## CoPtGeSi (space group Pm), +1.5% biaxial strain in the (001) plane
DFT (PBE) results
longest distance from Ge to its first shell of neighbours: 2.878 Å
strain normal to the (001) plane: -1.446 %

## GeSi2O6 (space group C2), -1% uniaxial strain along [001]
DFT (PBEsol) results
longest distance from Ge to its first shell of neighbours: 1.744 Å
mean transverse strain: 0.225 %

## C1 Ge1 Si2 (space group Cm), +1% equibiaxial strain in (010)
DFT (PBEsol) results
longest distance from Ge to its first shell of neighbours: 2.414 Å
strain normal to the (010) plane: -1.045 %